DFT results

Task: estimate the mBEEF result for manganese mononitride (I4/mmm) (+2% biaxial strain in the (100) plane).
Answer: magnetic moment 0.00 μB per atom

Q: What does PBEsol+DMFT give for Ti3In5 (Pmmm)?
A: The largest lasting moment of a d shell in the paramagnet is 0.358 μB, the largest instantaneous moment of a d shell is 1.691 μB and the mass enhancement of the quasiparticles is 1.273.